Calculated properties

Crystal & Space group & System & Theory & Remark & Valence band maximum below the vacuum level [eV] & lab value \\
\hline
SrCaCrF7 & No. 62 & (0 1 0) surface plane, top layer F, then F and SrCaCrF3, from the bulk band edges & r2SCAN+U & - & 7.30 & - \\
MgCd2Te3 & No. 9 & (0 1 0) surface plane, top layer Cd2Te2, then MgCdTe2, from the bulk band edges & r2SCAN+rVV10 & - & 5.79 & - \\
La4As2O3S6 & No. 45 & (1 1 0) surface plane, top layer S, then As, S and La, from the bulk band edges & DFT (r2SCAN) & - & 6.41 & - \\
AgCuIn2S4 & No. 82 & (1 0 1) surface plane, top layer Cu, then S, from the bulk band edges & hybrid DFT (HSE06) & - & 6.13 & - \\
SrCu2O4 & No. 88 & (1 1 0) surface plane, top layer half a plane of Cu, then O, from the bulk band edges & DFT (r2SCAN) & - & 5.63 & - \\
Ba3Bi2O6 & No. 139 & (1 0 0) surface plane, top layer Ba3Bi2O6, then Ba3Bi2O6, from the bulk band edges & DFT (r2SCAN) & - & 1.96 & - \\
Rb2Mn3O4 & No. 15 & (2 0 -1) surface plane, top layer O, then MnO, from the bulk band edges & r2SCAN+U & - & 2.90 & - \\
AgInTeSe & No. 9 & (1 1 -1) surface plane, top layer Te, then In, Te and In, from the bulk band edges & hybrid DFT (HSE06) & - & 5.58 & - \\
weberite-type Ag2ZnAlF7 & - & (0 1 1) surface plane, top layer F, then F and 2 F, from the bulk band edges & hybrid DFT (HSE06) & - & 8.94 & - \\
C6H8Ag2N4O6S & No. 2 & (1 1 -1) surface plane, top layer H (out of HO2), then CNO, 2 H, 2 O (out of HO2) and AgH, from the bulk band edges & hybrid DFT (HSE06) & - & 6.82 & - \\
Sr2Ru3O8 & No. 12 & (1 0 0) surface plane, top layer Sr, then 4 O, from the bulk band edges & DFT (r2SCAN) & The ionisation energy lies outside the usual range, so it may be wrong & 1.78 & - \\
lead hexafluorozirconate & No. 67 & (1 1 0) surface plane, top layer 2 F, then F, from the bulk band edges & DFT (r2SCAN) & - & 8.62 & - \\
InSiS3 & No. 162 & (10-13) surface plane, top layer S, then S, half a plane of Si, S, In, S and S, from the bulk band edges & hybrid DFT (HSE06) & - & 6.67 & - \\
TlI & Cmcm & (111) surface, ending in I over Tl, from the bulk band edges & hybrid DFT (HSE06) & - & 5.88 & TlI (Cmcm): ionisation energy = 5.6 eV (photoelectric emission) \\
Sc2AlF9 & No. 164 & (01-11) surface plane, top layer half a plane of F, then F and Sc2AlF6, from the bulk band edges & DFT (r2SCAN) & - & 11.03 & - \\
K(H2SO4)(HSO4) & No. 14 & (0 1 1) surface plane, top layer 2 O, then H, from the bulk band edges & hybrid DFT (HSE06) & - & 8.82 & - \\